InLa3Sn3 (space group C2/m, monoclinic), (100) face, slab thickness = 11.4 Å by DFT-HSE06 => density of states within about 0.2 eV of the Fermi level 0.586 states/eV per atom
FeRhPd (space group P4/nmm), (110) surface, 5.7 Å film by BLYP (remark: doubtful: it includes the strain energy of another functional's geometry) => surface energy 1.4 J/m2